## Ag₂Au₈In intermetallic (C2/m, monoclinic), (100) surface
BEEF-vdW, on RPBE's structures results
adsorption energy of COOH by BEEF-vdW: -0.25 eV

## Cu₁₂Ga₃Ge (copper gallium germanide) (Pmm2, orthorhombic), (010) surface, slab: large
BEEF-vdW, on RPBE's structures results
adsorption energy of COOH by BEEF-vdW: -0.11 eV
adsorption energy of HCOO by BEEF-vdW: -1.04 eV
adsorption energy of COOH less that of HCOO by BEEF-vdW: 0.93 eV